Relaxed structures from a DFT study of these cases:
- an N vacancy with added 2 H near the interface of Al2O3 on Al0.25Ga0.75N(0001)
- an N vacancy near the interface of Al2O3 on Al0.25Ga0.75N(0001)

They can include metastable forms and reference structures, such as a clean host or a free molecule. Learned potentials proposed many of the starting structures, and made any amorphous part.

A periodic cell (Al71Ga56H6N74O79, charge +3), relaxed in r2SCAN:
286
Lattice="11.4785 0 0 -0.4415 11.47 0 -0.3357 -0.4538 23.5157" pbc="T T T"
N 3.486 0.886 0.042
N 8.714 2.398 0.149
N 5.573 3.17 0.078
N 2.523 3.998 0.129
N 10.937 4.796 0.106
N 7.835 5.493 0.069
N 0.797 10.088 0.068
N 0.35 1.683 0.199
N 4.708 6.288 0.199
N 6.915 8.588 0.188
N 6.524 0.165 0.342
N 1.727 7.077 0.268
N 10.031 7.842 0.329
N 3.938 9.326 0.26
N 9.106 10.919 0.332
Al 5.165 1.457 0.732
Ga 2.171 2.181 0.71
Ga 10.464 3.011 0.727
Ga 7.348 3.719 0.669
Ga 4.316 4.469 0.749
Ga 2.556 10.615 0.749
Ga 1.205 5.256 0.782
Ga 9.562 5.998 0.795
Ga 6.533 6.76 0.769
Al 3.477 7.565 0.827
Ga 0.345 8.344 0.833
Al 5.661 9.826 0.846
Ga 10.947 11.335 0.785
Al 8.283 0.72 0.869
Ga 8.659 9.089 0.89
N 5.158 1.386 2.748
N 2.137 2.17 2.719
N 10.5 2.973 2.694
N 7.4 3.728 2.69
N 4.304 4.498 2.725
N 1.225 5.305 2.747
N 6.515 6.792 2.737
N 3.387 7.55 2.724
N 5.657 9.878 2.742
N 2.541 10.658 2.742
N 10.937 11.367 2.739
N 8.24 0.681 2.759
N 9.604 6.01 2.761
N 0.383 8.296 2.783
N 8.717 9.086 2.816
Al 6.524 0.15 3.298
Al 3.402 0.918 3.296
Ga 0.331 1.694 3.313
Ga 8.73 2.475 3.335
Ga 5.642 3.234 3.264
Ga 2.535 3.995 3.304
Ga 7.831 5.506 3.343
Ga 4.747 6.289 3.335
Ga 3.871 9.342 3.311
Ga 10.94 4.746 3.36
Al 1.671 7.041 3.356
Ga 10.06 7.799 3.361
Ga 6.952 8.566 3.39
Ga 0.778 10.098 3.359
Ga 9.159 10.882 3.372
N 6.537 0.152 5.241
N 0.275 1.714 5.287
N 8.772 2.471 5.313
N 5.647 3.238 5.287
N 2.541 4.006 5.274
N 10.924 4.7 5.336
N 7.809 5.541 5.311
N 4.796 6.308 5.309
N 1.662 7.037 5.268
N 10.025 7.83 5.325
N 3.854 9.357 5.276
N 0.797 10.108 5.316
N 9.166 10.833 5.342
N 3.382 0.887 5.366
N 6.986 8.557 5.356
Ga 5.209 1.44 5.531
Ga 2.004 2.276 5.845
Al 2.523 10.521 5.841
Ga 11.38 -0.092 5.937
Ga 8.309 0.68 5.915
Al 10.487 2.963 5.937
Ga 7.436 3.743 5.906
Ga 4.306 4.524 5.878
Ga 1.206 5.27 5.939
Ga 9.605 6.023 5.904
Al 6.532 6.801 5.899
Ga 3.427 7.558 5.903
Ga 0.328 8.308 5.918
Al 8.733 9.077 5.916
Ga 5.632 9.835 5.903
Ga 3.305 0.901 7.819
N 4.273 4.498 7.831
N 6.538 6.805 7.796
N 8.757 9.093 7.822
N 2.549 10.541 7.772
N -0.044 -0.054 7.908
N 8.297 0.704 7.888
N 2.026 2.254 7.877
N 10.502 2.9 7.858
N 7.456 3.703 7.871
N 1.262 5.218 7.927
N 9.63 6.007 7.854
N 3.438 7.624 7.868
N 0.349 8.304 7.876
N 5.587 9.873 7.864
N 5.124 1.441 8.137
Ga 5.669 3.341 8.446
Ga 4.766 6.313 8.413
Ga 6.977 8.604 8.442
Ga 6.583 0.123 8.512
Al 0.315 1.681 8.542
Al 8.763 2.45 8.468
Al 2.582 3.976 8.482
Ga 10.914 4.719 8.504
Ga 7.862 5.543 8.462
Ga 1.681 7.048 8.498
Ga 10.061 7.783 8.499
Al 3.867 9.367 8.468
Ga 0.782 10.071 8.525
Ga 9.215 10.865 8.489
H 4.89 1.401 9.137
N 4.782 6.272 10.335
N 8.795 2.464 10.356
N 5.647 3.301 10.393
N 2.679 3.947 10.395
N 7.834 5.565 10.414
N 10.064 7.757 10.445
N 6.938 8.715 10.376
N 3.859 9.434 10.369
N 9.244 10.869 10.437
N 6.483 0.203 10.498
N 0.321 1.672 10.495
N 10.89 4.696 10.478
N 1.706 7.024 10.473
N 0.848 10.03 10.489
H 3.132 0.955 10.757
Ga 7.477 3.773 10.934
Ga 1.243 5.2 10.899
Al 4.395 4.568 11.021
Ga 6.514 6.877 10.976
Ga 3.505 7.566 10.981
Ga 8.755 9.096 11.017
Al 5.603 9.898 11.038
Ga 8.378 0.672 11.088
Ga 2.039 2.272 11.134
Al 10.474 2.94 11.063
Ga -0.049 -0.194 11.212
Ga 9.563 6.02 11.197
Ga 0.324 8.217 11.158
Al 2.5 10.386 11.212
Ga 5.561 1.643 11.296
H 8.318 0.644 12.617
O 7.294 3.268 12.729
O 1.192 4.996 12.719
O 6.606 7.366 12.729
O 4.753 4.779 12.771
O 3.884 7.507 12.776
O 9.082 8.948 12.825
O 5.324 9.939 12.759
O 4.715 2.042 12.869
O 10.398 2.976 12.874
O 2.598 10.776 12.908
O 1.861 2.432 13.011
O 9 6.09 13.008
O 0.247 7.862 13.042
O -0.225 10.717 12.989
Al 8.167 7.641 13.582
Al 5.673 3.427 13.704
Al 0.475 3.617 13.713
Al 5.341 8.316 13.734
Al 8.75 2.834 13.771
Al 3.998 6.066 13.814
Al 0.854 6.372 13.806
Al 4.154 10.756 13.894
Al 10.576 9.167 13.986
Al 3.278 2.181 14.052
Al 1.12 11.15 14.227
O 8.687 1.264 14.62
O -0.349 5.294 14.568
O 2.425 6.178 14.656
O 5.556 0.435 14.83
Al 9.347 5.693 14.813
O 6.978 8.573 14.764
O 4.148 3.541 14.859
O 5.119 6.792 14.919
O 4.25 9.316 14.894
O 3.112 0.649 14.975
O 9.636 7.592 14.974
O 0.438 0.798 15.082
O 6.703 2.926 15.098
O 9.025 3.946 15.051
O 0.741 9.626 15.119
O 9.475 10.191 15.124
Al 10.163 0.443 15.288
O 0.902 3.347 15.418
Al 7.062 1.089 15.472
O 7.531 5.857 15.507
Al 8.006 9.554 15.872
Al 6.527 7.239 16.034
Al 7.506 4.154 16.202
Al -0.097 4.749 16.349
Al 4.541 0.763 16.395
Al 2.368 6.372 16.431
O 7.276 11.024 16.438
Al 0.554 1.936 16.581
Al 4.345 3.877 16.614
Al 4.042 9.04 16.593
O 2.528 8.115 16.741
O 10.304 1.304 16.791
O 9.758 5.683 16.794
O 0.727 6.201 16.808
Al 0.991 9.104 16.785
Al 9.669 7.467 16.922
O 8.002 8.156 16.976
O 6.165 1.36 17.063
O 3.808 2.269 17.12
O 5.929 4.443 17.229
O 5.321 7.947 17.235
O 3.252 5.121 17.298
O 10.801 8.794 17.302
O 3.965 10.675 17.317
O -0.191 3.424 17.561
O 8.492 3.717 17.675
Al 7.166 0.305 17.97
O 1.525 1.328 18.002
Al 9.607 2.398 17.975
O 1.567 9.81 18.365
Al 9.077 5.256 18.572
O 8.488 1.127 18.679
Al 3.244 2.228 18.803
O 9.726 7.097 18.85
Al 5.067 7.583 18.959
Al 10.28 9.232 18.975
Al 1.525 -0.083 19.112
Al 5.884 4.552 19.059
O 5.901 10.714 19.111
O 2.103 3.593 19.221
O 8.679 10.028 19.21
Al 4.089 10.576 19.242
O -0.63 10.937 19.186
Al 2.915 5.225 19.257
O 4.639 5.92 19.317
O 1.672 6.564 19.34
O 3.742 8.737 19.269
Al 0.28 3.368 19.353
O 3.397 0.53 19.486
O 10.565 2.068 19.49
O 4.779 3.187 19.514
O 10.638 4.84 19.513
Al 1.941 8.368 19.526
Al 9.851 0.402 19.579
O 7.519 5.129 19.577
Al -0.188 6.58 19.705
Al 7.108 9.605 19.733
O 6.5 8.009 19.811
O 0.109 8.434 19.952
O 1.579 -0.345 21.033
O 6.691 1.97 21.23
O 0.539 3.522 21.231
O 3.025 5.044 21.181
O 3.98 10.532 21.211
O 9.292 0.528 21.302
O 2.039 8.58 21.348
O 3.404 2.205 21.447
Al 5.21 2.842 21.383
O 5.78 4.66 21.42
O 8.915 3.76 21.47
Al 7.578 5.042 21.505
O 10.812 6.292 21.465
O 7.225 9.675 21.506
Al 3.178 0.378 21.552
O 8.01 6.836 21.61
O 4.816 7.556 21.599
O 10.015 9.196 21.628
Al 0.464 9.514 21.624
Al 10.576 4.464 21.695
Al 8.317 2.031 21.76
Al 2.23 3.555 21.754
Al 4.461 5.809 21.84
Al 6.619 7.988 21.75
Al 3.661 8.916 21.901
Al 9.618 7.459 22.014
Al 8.739 10.392 22.024
H 0.013 1.21 22.692
H 6.207 -0.294 22.83
H 1.357 6.647 22.762

A periodic cell (Al71Ga56H6N74O79, charge +3), relaxed in r2SCAN:
286
Lattice="11.4785 0 0 -0.4415 11.47 0 -0.3357 -0.4538 23.5157" pbc="T T T"
N 3.498 0.901 0.009
N 5.588 3.183 0.037
N 2.538 3.997 0.089
N 7.869 5.498 0.088
N 0.81 10.096 0.074
N 0.365 1.684 0.209
N 8.745 2.404 0.176
N 10.967 4.788 0.172
N 4.721 6.296 0.229
N 6.929 8.6 0.198
N 6.544 0.168 0.328
N 1.744 7.079 0.283
N 10.056 7.845 0.332
N 3.95 9.331 0.27
N 9.125 10.936 0.324
Al 5.184 1.456 0.729
Ga 2.187 2.185 0.721
Ga 7.372 3.724 0.706
Ga 10.49 2.996 0.787
Ga 4.323 4.47 0.764
Ga 1.248 5.254 0.819
Ga 9.586 6.011 0.84
Ga 6.555 6.769 0.792
Ga 2.571 10.63 0.765
Ga 10.962 11.339 0.812
Al 8.292 0.72 0.889
Al 3.491 7.576 0.861
Ga 0.367 8.353 0.857
Ga 8.68 9.102 0.898
Al 5.672 9.839 0.867
N 5.176 1.389 2.681
N 2.158 2.164 2.708
N 10.521 2.962 2.73
N 7.406 3.721 2.697
N 4.32 4.482 2.724
N 6.532 6.791 2.747
N 3.401 7.552 2.746
N 2.558 10.666 2.734
N 8.247 0.677 2.769
N 1.25 5.296 2.767
N 9.621 6.008 2.785
N 0.4 8.297 2.799
N 8.731 9.086 2.818
N 5.666 9.885 2.754
N 10.951 11.363 2.757
Al 6.513 0.172 3.333
Al 3.449 0.927 3.332
Ga 0.366 1.685 3.349
Ga 5.647 3.193 3.31
Ga 2.556 3.973 3.337
Ga 4.76 6.277 3.347
Ga 3.878 9.353 3.339
Ga 8.739 2.465 3.361
Ga 10.959 4.74 3.387
Ga 7.839 5.498 3.364
Al 1.687 7.037 3.379
Ga 10.074 7.803 3.385
Ga 6.96 8.572 3.403
Ga 0.807 10.103 3.386
Ga 9.167 10.883 3.394
N 6.534 0.157 5.243
N 3.413 0.882 5.286
N 0.309 1.701 5.318
N 8.788 2.459 5.325
N 5.659 3.211 5.278
N 2.55 3.971 5.298
N 7.818 5.531 5.322
N 4.801 6.298 5.313
N 1.667 7.019 5.282
N 10.037 7.823 5.341
N 3.848 9.363 5.3
N 0.822 10.104 5.341
N 10.935 4.687 5.351
N 6.991 8.546 5.362
N 9.176 10.821 5.355
Ga 5.219 1.428 5.846
Ga 8.297 0.664 5.922
Ga 2.077 2.201 5.883
Al 10.505 2.942 5.949
Ga 7.433 3.724 5.915
Ga 4.328 4.497 5.879
Ga 1.222 5.243 5.947
Ga 9.613 6.009 5.916
Al 6.536 6.79 5.907
Ga 3.433 7.556 5.905
Ga 0.345 8.303 5.93
Al 8.735 9.065 5.927
Ga 5.639 9.845 5.906
Al 2.547 10.583 5.872
Ga 11.39 -0.106 5.953
N 5.194 1.439 7.846
N 4.278 4.472 7.829
N 6.535 6.784 7.803
N 8.748 9.068 7.83
N 2.562 10.575 7.815
N -0.054 -0.085 7.926
N 8.287 0.683 7.895
N 2.059 2.208 7.925
N 10.51 2.873 7.87
N 7.458 3.68 7.879
N 1.258 5.194 7.933
N 9.629 5.985 7.866
N 3.431 7.599 7.869
N 0.351 8.289 7.89
N 5.577 9.854 7.871
Ga 3.411 0.912 8.114
Ga 5.651 3.243 8.417
Ga 4.76 6.279 8.403
Ga 6.96 8.59 8.439
Ga 6.515 0.157 8.482
Al 0.325 1.65 8.537
Al 8.761 2.424 8.47
Al 2.586 3.957 8.469
Ga 10.912 4.692 8.504
Ga 7.853 5.509 8.462
Ga 1.679 7.021 8.498
Ga 10.055 7.765 8.497
Al 3.854 9.343 8.456
Ga 0.796 10.058 8.525
Ga 9.189 10.846 8.484
N 4.76 6.245 10.331
N 8.795 2.43 10.37
N 5.635 3.285 10.357
N 2.672 3.927 10.383
N 7.825 5.532 10.421
N 10.044 7.724 10.448
N 6.909 8.673 10.383
N 3.815 9.384 10.358
N 9.201 10.828 10.436
N 6.438 0.167 10.461
N 0.33 1.62 10.495
N 10.883 4.655 10.485
N 1.689 6.982 10.481
N 0.842 9.991 10.503
H 3.248 0.94 10.687
Ga 7.458 3.73 10.934
Ga 1.233 5.159 10.898
Al 4.386 4.538 10.996
Ga 6.491 6.838 10.952
Ga 3.487 7.524 10.983
Ga 8.72 9.055 11.013
Al 5.56 9.864 10.996
Ga 8.321 0.64 11.075
Ga 5.425 1.598 11.133
Ga 2.064 2.235 11.085
Al 10.482 2.895 11.068
Ga 9.554 5.977 11.184
Ga 0.301 8.164 11.153
Ga -0.529 11.219 11.159
Al 2.485 10.306 11.255
H 8.276 0.61 12.603
O 1.159 4.93 12.73
O 6.519 7.252 12.735
O 5.152 9.83 12.686
O 4.838 1.998 12.835
O 7.336 3.347 12.757
O 4.722 4.739 12.758
O 3.807 7.461 12.803
O 8.991 8.828 12.827
O 1.934 2.354 12.915
O 10.455 2.936 12.903
O -0.345 10.527 12.923
O 9.036 6.024 13.037
O 0.182 7.723 13.034
O 2.495 10.736 12.985
H 5.724 1.084 13.598
Al 8.072 7.52 13.561
Al 5.662 3.412 13.674
Al 0.579 3.502 13.696
Al 5.272 8.3 13.711
Al 8.783 2.855 13.752
Al 3.993 6.01 13.811
Al 0.846 6.282 13.828
Al 4.123 10.799 13.914
Al 10.471 8.999 13.974
Al 0.963 10.859 14.094
O 6.041 0.348 14.205
Al 2.985 2.318 14.377
O 8.753 1.277 14.586
O -0.234 5.121 14.744
O 2.418 6.096 14.661
O 6.94 8.532 14.721
Al 9.373 5.661 14.824
O 4.184 3.582 14.919
O 0.531 0.639 15.003
O 5.048 6.794 14.957
O 9.636 7.543 14.994
O 4.344 9.418 14.954
O 3.56 0.714 15.056
O 6.694 2.889 15.098
O 8.991 3.952 15.059
O 0.663 9.409 15.081
O 9.45 10.17 15.08
Al 10.221 0.419 15.205
O 1.482 2.987 15.203
Al 7.114 1.074 15.384
O 7.51 5.872 15.509
Al 7.965 9.551 15.784
Al 6.483 7.248 16.027
Al 7.473 4.158 16.169
Al 2.441 6.454 16.389
O 7.248 11.017 16.357
Al 0.691 1.914 16.493
O 10.388 1.463 16.607
Al -0.117 5.078 16.568
Al 4.084 9.094 16.629
Al 4.318 0.834 16.697
Al 4.316 3.927 16.673
O 0.725 6.607 16.715
O 2.625 8.157 16.687
O 9.734 5.759 16.822
Al 0.922 8.847 16.762
O 6.053 1.228 16.897
O 7.933 8.201 16.948
Al 9.576 7.541 16.955
O 5.927 4.447 17.263
O 3.18 5.168 17.321
O 5.328 7.966 17.264
O 10.699 8.855 17.318
O 3.793 2.387 17.375
O 0.163 3.544 17.361
O 3.935 10.675 17.419
O 8.512 3.754 17.639
O 1.522 1.142 17.826
Al 9.551 2.372 17.839
Al 7.116 0.256 17.882
O 1.511 9.696 18.336
O 8.483 1.097 18.518
Al 9.064 5.282 18.59
O 9.666 7.127 18.875
Al 1.539 -0.14 19.02
Al 5.072 7.591 18.985
Al 10.275 9.273 19.007
Al 5.934 4.59 19.098
O 5.909 10.73 19.11
Al 3.462 2.314 19.155
O 8.672 10.07 19.207
O -0.632 10.968 19.209
O 10.565 2.134 19.292
Al 0.32 3.413 19.25
O 2.167 3.588 19.302
O 10.728 4.9 19.273
Al 2.907 5.274 19.278
O 4.651 5.916 19.304
O 1.642 6.569 19.323
O 3.736 8.723 19.307
Al 4.104 10.549 19.316
Al 9.845 0.442 19.525
O 3.418 0.514 19.475
Al 1.925 8.365 19.549
O 4.96 3.194 19.638
O 7.558 5.137 19.607
Al -0.224 6.6 19.71
Al 7.117 9.625 19.746
O 6.507 8.031 19.824
O 0.084 8.421 19.978
O 1.602 -0.377 20.998
O 0.507 3.548 21.175
O 3.04 5.084 21.188
O 3.987 10.522 21.225
O 9.332 0.574 21.258
O 6.758 1.973 21.265
O 3.393 2.214 21.321
O 10.754 6.23 21.432
O 2.034 8.56 21.365
Al 5.314 2.878 21.515
O 8.964 3.777 21.473
O 5.821 4.716 21.471
O 7.239 9.707 21.511
Al 3.166 0.363 21.56
Al 7.615 5.072 21.562
O 8.014 6.863 21.624
O 4.827 7.564 21.605
O 10.015 9.208 21.629
Al 0.47 9.521 21.646
Al 2.214 3.581 21.711
Al 8.37 2.051 21.806
Al 10.6 4.44 21.819
Al 6.628 8.015 21.775
Al 4.476 5.827 21.887
Al 3.658 8.905 21.924
Al 9.625 7.465 22.023
Al 8.76 10.43 22.017
H 0.014 1.21 22.703
H 6.244 -0.306 22.817
H 1.39 6.65 22.778

A periodic cell (Al71Ga56H6N74O79, charge +3), relaxed in r2SCAN:
286
Lattice="11.4785 0 0 -0.4415 11.47 0 -0.3357 -0.4538 23.5157" pbc="T T T"
N 3.499 0.912 0.017
N 5.601 3.196 0.046
N 2.548 4.003 0.073
N 7.888 5.514 0.099
N 0.821 10.11 0.092
N 0.373 1.694 0.218
N 8.763 2.414 0.188
N 10.979 4.8 0.191
N 4.729 6.311 0.236
N 6.939 8.617 0.192
N 6.55 0.181 0.328
N 1.753 7.089 0.289
N 10.067 7.856 0.336
N 3.955 9.344 0.259
N 9.128 10.952 0.324
Al 5.191 1.465 0.734
Ga 2.191 2.199 0.729
Ga 7.392 3.739 0.718
Ga 10.503 3.006 0.805
Ga 4.327 4.484 0.765
Ga 1.264 5.263 0.824
Ga 6.566 6.785 0.794
Ga 2.581 10.636 0.778
Ga 10.967 11.348 0.821
Al 8.298 0.731 0.897
Ga 9.6 6.026 0.854
Al 3.5 7.591 0.866
Ga 0.376 8.363 0.866
Ga 8.687 9.116 0.899
Al 5.677 9.849 0.863
N 5.183 1.395 2.684
N 2.167 2.171 2.713
N 10.529 2.967 2.744
N 7.413 3.727 2.703
N 4.327 4.487 2.725
N 2.568 10.67 2.744
N 8.252 0.683 2.776
N 1.263 5.301 2.773
N 9.63 6.014 2.796
N 6.539 6.798 2.751
N 3.411 7.561 2.751
N 0.409 8.301 2.807
N 8.738 9.092 2.821
N 5.672 9.891 2.754
N 10.958 11.368 2.765
Al 6.518 0.176 3.341
Al 3.456 0.932 3.341
Ga 5.653 3.198 3.318
Ga 2.566 3.978 3.349
Ga 0.375 1.69 3.359
Ga 8.745 2.47 3.372
Ga 10.971 4.747 3.396
Ga 7.847 5.503 3.372
Ga 4.767 6.282 3.354
Al 1.699 7.043 3.388
Ga 10.083 7.809 3.391
Ga 6.965 8.579 3.41
Ga 3.889 9.358 3.353
Ga 0.816 10.107 3.394
Ga 9.172 10.888 3.4
N 6.537 0.156 5.252
N 3.419 0.881 5.293
N 0.316 1.7 5.324
N 8.79 2.46 5.334
N 5.662 3.208 5.284
N 2.559 3.97 5.309
N 7.824 5.527 5.327
N 4.805 6.295 5.32
N 1.68 7.02 5.291
N 10.047 7.82 5.344
N 3.861 9.363 5.316
N 0.833 10.102 5.349
N 10.944 4.689 5.358
N 6.995 8.546 5.372
N 9.18 10.821 5.359
Ga 8.3 0.663 5.93
Ga 5.222 1.427 5.86
Ga 2.085 2.198 5.894
Ga 7.431 3.722 5.929
Ga 4.338 4.493 5.897
Ga 9.618 6.008 5.923
Al 6.54 6.783 5.911
Ga 3.444 7.556 5.925
Ga 0.354 8.3 5.939
Al 8.745 9.062 5.927
Ga 5.648 9.849 5.93
Al 2.558 10.583 5.887
Ga -0.082 -0.11 5.955
Al 10.51 2.943 5.951
Ga 1.232 5.244 5.958
N 4.287 4.461 7.847
N 6.538 6.765 7.804
N 8.763 9.053 7.822
N 2.575 10.567 7.831
N -0.05 -0.097 7.923
N 8.289 0.677 7.904
N 5.191 1.431 7.857
N 2.059 2.2 7.932
N 10.509 2.87 7.865
N 7.448 3.668 7.894
N 1.266 5.192 7.942
N 9.63 5.976 7.872
N 3.445 7.601 7.894
N 0.362 8.278 7.897
N 5.595 9.858 7.908
Ga 3.411 0.907 8.144
Ga 4.769 6.267 8.425
Ga 6.982 8.563 8.425
Ga 6.517 0.178 8.517
Al 0.317 1.641 8.529
Al 8.762 2.42 8.472
Ga 5.646 3.22 8.463
Al 2.591 3.949 8.477
Ga 10.917 4.684 8.507
Ga 7.856 5.495 8.475
Ga 1.69 7.017 8.515
Ga 10.067 7.753 8.506
Al 3.868 9.346 8.485
Ga 0.804 10.049 8.529
Ga 9.191 10.831 8.477
N 8.789 2.423 10.366
N 5.625 3.238 10.405
N 2.673 3.908 10.387
N 7.833 5.506 10.436
N 4.764 6.227 10.352
N 6.945 8.618 10.355
N 3.856 9.405 10.412
N 9.202 10.796 10.421
N 6.454 0.19 10.518
N 0.3 1.603 10.472
N 10.889 4.639 10.482
N 1.709 6.976 10.501
N 10.066 7.705 10.457
N 0.866 9.98 10.502
H 3.144 0.831 10.659
Ga 7.446 3.707 10.938
Ga 1.238 5.146 10.898
Al 5.639 9.845 10.913
Al 4.386 4.51 11.024
Ga 6.501 6.806 10.982
Ga 3.505 7.53 10.997
Ga 8.736 9.024 11.017
Ga 8.356 0.633 11.079
Ga 2.034 2.216 11.056
Al 10.469 2.882 11.065
Ga -0.53 11.199 11.131
Ga 9.568 5.957 11.194
Ga 0.319 8.163 11.173
Al 2.502 10.384 11.243
Ga 5.48 1.6 11.351
H 8.418 0.596 12.608
O 7.244 3.212 12.742
O 1.128 4.899 12.721
O 5.588 9.768 12.662
O 4.732 4.767 12.777
O 6.541 7.178 12.773
O 3.87 7.528 12.811
O 8.977 8.796 12.833
O 4.535 2.115 12.866
O 1.83 2.313 12.866
O 10.396 2.915 12.896
O -0.356 10.459 12.875
O 9.054 5.983 13.047
O 0.174 7.695 13.046
O 2.511 10.787 12.993
H 5.894 10.611 13.2
Al 8.091 7.478 13.589
Al 8.719 2.796 13.748
Al 5.588 3.368 13.713
Al 0.538 3.46 13.667
Al 5.32 8.3 13.739
Al 4.017 6.045 13.804
Al 0.832 6.244 13.823
O 6.014 0.294 13.981
Al 10.454 8.981 13.973
Al 0.908 10.867 14.053
Al 3.967 11.071 14.116
Al 3.025 2.365 14.228
O 8.656 1.251 14.623
O 2.426 6.097 14.618
O 6.943 8.514 14.744
O -0.234 5.079 14.751
Al 9.389 5.617 14.837
O 0.432 0.673 14.864
O 4.15 3.629 14.947
O 4.335 9.511 14.869
O 8.936 3.924 15.031
O 5.025 6.837 14.994
O 9.616 7.519 14.994
O 3.449 0.782 15.106
O 6.628 2.876 15.12
O 1.506 2.985 15.136
O 0.636 9.428 15.066
O 9.42 10.165 15.082
Al 10.15 0.426 15.186
Al 6.909 1.014 15.29
O 7.502 5.866 15.542
Al 7.939 9.561 15.805
Al 6.487 7.249 16.058
Al 7.441 4.137 16.159
Al 2.472 6.46 16.343
O 7.156 11.006 16.336
Al 0.74 1.871 16.367
Al 4.091 9.111 16.549
O 10.433 1.459 16.593
Al -0.066 5.053 16.574
O 2.643 8.163 16.604
Al 4.3 3.935 16.694
O 0.748 6.62 16.67
Al 0.92 8.779 16.714
O 5.813 1.126 16.817
O 9.767 5.72 16.795
Al 3.887 0.832 16.884
Al 9.557 7.509 16.959
O 7.927 8.207 16.97
O 5.919 4.454 17.28
O 3.17 5.2 17.336
O 5.319 8.005 17.264
O 10.694 8.821 17.286
O 1.801 0.847 17.395
O 0.29 3.512 17.354
O 3.83 10.613 17.434
O 3.758 2.491 17.515
O 8.505 3.739 17.622
Al 6.99 0.304 17.815
Al 9.515 2.336 17.792
O 1.48 9.611 18.32
O 8.439 1.066 18.461
Al 9.065 5.259 18.569
O 9.639 7.071 18.839
Al 1.61 -0.173 18.871
Al 10.351 9.353 18.939
Al 5.065 7.611 18.983
Al 5.951 4.614 19.1
O 5.892 10.734 19.085
O -0.583 11.066 19.063
O 10.56 2.136 19.237
O 10.737 4.894 19.235
O 8.738 10.084 19.243
Al 3.544 2.37 19.298
Al 0.307 3.432 19.25
Al 2.896 5.293 19.272
O 4.657 5.926 19.309
O 1.607 6.561 19.327
Al 4.09 10.525 19.3
O 3.386 0.532 19.391
O 2.168 3.578 19.373
O 3.711 8.7 19.358
Al 9.837 0.447 19.488
O 7.574 5.133 19.613
Al 1.898 8.343 19.569
O 5.042 3.212 19.718
Al -0.265 6.602 19.695
Al 7.141 9.655 19.713
O 6.507 8.063 19.812
O 0.041 8.427 19.971
O 1.595 -0.388 20.972
O 9.368 0.592 21.239
O 0.484 3.547 21.18
O 3.051 5.1 21.189
O 3.951 10.541 21.203
O 6.792 1.956 21.3
O 3.387 2.197 21.294
O 10.737 6.229 21.42
O 2.006 8.547 21.381
O 8.975 3.789 21.483
O 5.848 4.748 21.512
O 7.251 9.736 21.488
Al 3.13 0.355 21.586
Al 5.386 2.905 21.566
Al 7.636 5.099 21.57
O 8.021 6.89 21.62
O 4.836 7.58 21.609
Al 2.206 3.593 21.685
O 10.037 9.231 21.668
Al 0.465 9.534 21.666
Al 8.405 2.06 21.82
Al 10.601 4.451 21.846
Al 6.634 8.044 21.761
Al 4.486 5.845 21.894
Al 3.646 8.909 21.905
Al 9.633 7.485 22.026
Al 8.771 10.45 22.012
H 0.016 1.223 22.712
H 6.258 -0.287 22.818
H 1.401 6.664 22.783
